formula & space group & system & functional & remark & result \\
\hline
CaMnIrGe$_{2}$ & No. 119 & (100) slab, 6.0 Å slab & LDA & - & E$_{vac}$ − E$_{F}$ 3.8 eV \\
Ge5Si2C & Pm & - & HISS & - & density of states N(E) averaged over approximately E$_{F}$ ± 0.4 eV 0.034 states/eV per atom \\
BrI & No. 63 & - & vdW-DF & - & volume per atom 43 Å³ per atom \\
Lu$_{3}$Au$_{3}$Sb$_{4}$ & No. 220 & Sc on the Lu site, 1/12 substitution & DD-r2SCANH & - & calculated width of the largest electronic gap close to E$_{F}$ 0.961 eV; calculated occupied-unoccupied gap 0.961 eV \\
CaLaCuGa & No. 216 & (110) slab, 5.1 Å slab & HSE12s & - & E$_{vac}$ − E$_{F}$ 3.0 eV \\
Sr$_{2}$Ag$_{2}$In & No. 15 & (100) slab, 15.4 Å slab & r²SCAN & - & E$_{vac}$ − E$_{F}$ 2.4 eV \\
GdCuGe & P63/mmc & (11-20) surface, 6.3 Å film & r²SCAN & - & E$_{vac}$ − E$_{F}$ 4.1 eV \\
PtPd$_{2}$Te$_{3}$Se$_{3}$ & No. 156 & (11-20) slab, 7.8 Å slab & BEEF-vdW & doubtful: it includes the strain energy of another functional's geometry & γ$_{surf}$ 0.6 J m-2 \\